First-principles data

Task: estimate the TM result for Ba2MnO6Po [Fm-3m] (remark: not the ground state).
Answer: largest spin moment on one atom 2.778 μB

Task: estimate the DFT-r2SCAN result for the neutral Al_i defect in AgAlZr2 [P4/mmm] (calculated in a cell of 32 atoms).
Answer: density of states within about 0.4 eV of the Fermi level 0.683 states/eV per atom

Task: estimate the mBEEF result for Bi substituting for Sc (next to 3 Sb, 2 Sc and 3 Te) in Sc10Sb3Te3 [P-62m] (1 in 20) (remark: doubtful: it includes the strain energy of another functional's geometry).
Answer: substitution energy 1.87 eV

Task: estimate the HSE06+BSE result for AlKSe2 [C2/c].
Answer: reflectance at 589 nm 14.77 % and refractive index at 589 nm 2.248

Q: What does DFT-r2SCAN give for the In_Sn defect (site 1 of 4) in GeS4SeSn4 [Cm] (1/12 substitution) (remark: doubtful: the moment doesn't fit the electron count, so bands are partly filled on this k-mesh)?
A: The net spin moment of the cell is 0.778 μB and the largest spin moment on one atom is 0.100 μB.

Q: What does DFT-HSE06 give for Cd substituting for Au in Be12Au [I4/mmm] (1 in 4)?
A: The substitution energy is 1.40 eV.

Q: What does HISS give for AlGaIn2Te4 [C2]?
A: The mean electron effective mass is 0.33 electron masses.

Q: What does HISS give for NiSi4Zr4 [C2/m] (remark: doubtful: the average over energy may be far from the value at the Fermi level itself, and can even change the other way)?
A: The density of states within about 0.4 eV of the Fermi level is 0.361 states/eV per atom.

Task: estimate the DFT (LDA) result for Nb2MoSe2Te4 [P3m1].
Answer: density of states within about 0.4 eV of the Fermi level 0.648 states/eV per atom

Q: What does DFT-HSE06 give for the neutral V_Nb defect in Co2IrNb [P4/mmm] (32-atom supercell, elemental reference states) (remark: doubtful: it includes the strain energy of another functional's geometry)?
A: The formation energy is 5.11 eV.

Task: estimate the optB88-vdW result for a CrLa2O6(001) slab [C2/c] (16.0 Å slab).
Answer: electron affinity 3.19 eV

Task: estimate the DFT-r2SCAN result for the Ir_Ta defect in Ba2LaO6Ta [R-3] (1/4 substitution) (remark: doubtful).
Answer: largest spin moment on one atom 1.020 μB